DFT results

According to PBEsol, the wurtzite magnesium selenide(11-20) surface in P63mc, #186 (6.3 Å thin film) has an electron affinity of 3.3 eV.
According to PBEsol, the (100) surface of BaCdSbF in P4/nmm (4.6 Å film) has an electron affinity of 2.9 eV.